First-principles data

compound  space group  system  theory  remark  result
Pd2Si  P-62m, hexagonal  free-standing wire, 0.47 nm across and running along [2-1-10],, 8-atom Pd5Si3 repeat unit  PBEsol on rescaled r²SCAN geometries  this method missed its lab check on elements' work functions; partly reconstructed from the ideal cut  work function 4.20 eV
atomic O overlayer on Si-terminated PtSi(011), with axes b < a < c  -  in-plane cell area 1.58 nm²  rev-vdW-DF2  the surface itself rearranges  work function of the adsorbate-covered surface at 5.1 per nm² 6.10 eV; adsorbate Bader charge, averaged over the adlayer, at 5.1 adsorbates/nm² -1.49 e
SiH3 adlayer on the Si-terminated Mo5Si3(110) surface  -  in-plane cell area 1.01 nm²  rev-vdW-DF2  -  work function of the adsorbate-covered surface at 1.0 per nm² 4.89 eV; adsorbate Bader charge, averaged over the adlayer, at 1.0 adsorbates/nm² -0.20 e; work function of the adsorbate-covered surface at 2.0 per nm² 4.84 eV; adsorbate Bader charge, averaged over the adlayer, at 2.0 adsorbates/nm² -0.19 e; work function of the adsorbate-covered surface at 3.0 per nm² 4.79 eV; adsorbate Bader charge, averaged over the adlayer, at 3.0 adsorbates/nm² -0.19 e
NH adsorbed on Al/Ir-terminated IrAl(110)  -  in-plane cell area 1.02 nm²  rev-vdW-DF2  -  work function of the adsorbate-covered surface at 7.8 per nm² 3.35 eV; adsorbate Bader charge, averaged over the adlayer, at 7.8 adsorbates/nm² -1.28 e
lone Mo atom on a free-standing graphene membrane with a divacancy, 4 of its perimeter carbon atoms being replaced by O  -  adsorption configuration, supercell of 70 atoms excluding the adatom  r²SCAN+rVV10  -  vacuum level on the atom's side minus Fermi level 3.96 eV
PF3 adlayer on the Si-terminated CoSi2(111) surface  -  in-plane cell area 1.12 nm²  rev-vdW-DF2  -  work function of the adsorbate-covered surface at 3.6 per nm² 5.26 eV; adsorbate Bader charge, averaged over the adlayer, at 3.6 adsorbates/nm² -0.10 e; work function of the adsorbate-covered surface at 4.5 per nm² 5.23 eV; adsorbate Bader charge, averaged over the adlayer, at 4.5 adsorbates/nm² -0.09 e
adlayer of CH on Si-terminated IrSi(011) (axes b < a < c)  -  in-plane cell area 1.57 nm²  rev-vdW-DF2  the surface itself rearranges  work function of the adsorbate-covered surface at 7.6 per nm² 4.26 eV; adsorbate Bader charge, averaged over the adlayer, at 7.6 adsorbates/nm² -1.05 e; work function of the adsorbate-covered surface at 10.2 per nm² 4.25 eV; adsorbate Bader charge, averaged over the adlayer, at 10.2 adsorbates/nm² -1.14 e; work function of the adsorbate-covered surface at 10.8 per nm² 4.22 eV; adsorbate Bader charge, averaged over the adlayer, at 10.8 adsorbates/nm² -1.15 e
an adlayer of (CH3)3CN on Si-terminated tetragonal MoSi2(112)  -  1.65 nm² cell  rev-vdW-DF2  the surface itself rearranges  work function of the adsorbate-covered surface at 4.2 per nm² 3.19 eV; adsorbate Bader charge, averaged over the adlayer, at 4.2 adsorbates/nm² -1.43 e
one Ag atom on a perfect, vacancy-free 1H-TaS2 ML sheet (freestanding)  -  adsorption configuration, supercell of 48 atoms excluding the adatom  rev-vdW-DF2  -  vacuum level on the atom's side minus Fermi level 5.50 eV
NH2/Mo(111)  -  in-plane cell area 1.2 nm²  rev-vdW-DF2  -  work function of the adsorbate-covered surface at 7.5 per nm² 2.80 eV; adsorbate Bader charge, averaged over the adlayer, at 7.5 adsorbates/nm² -0.54 e; work function of the adsorbate-covered surface at 9.2 per nm² 2.86 eV; adsorbate Bader charge, averaged over the adlayer, at 9.2 adsorbates/nm² -0.53 e; work function of the adsorbate-covered surface at 11.6 per nm² 2.94 eV; adsorbate Bader charge, averaged over the adlayer, at 11.6 adsorbates/nm² -0.51 e
Al(110) + 26.7 H/nm² (adsorbed on the bare surface)  -  surface area of 0.90 nm² per cell  rev-vdW-DF2//r²SCAN+rVV10  a rebuilt layer, which a real surface needn't reach; r2SCAN+rVV10 missed its lab check on level shifts  work function 3.56 eV; work function change relative to the unmodified surface -0.69 eV
Pd lattice-matched in-plane to an Cu(110) substrate  -  1-ML overlayer  r²SCAN+rVV10  -  work function 4.78 eV; shortest adlayer–Cu(substrate) interatomic distance, first adlayer 2.57 Å; net atomic charge from Bader analysis, per first-layer atom -0.21 e; layer-resolved Hirshfeld spin moment per atom of the top layer, absolute value 0.00 Bohr magnetons; first moment of the top layer's d-projected DOS relative to EF -2.00 eV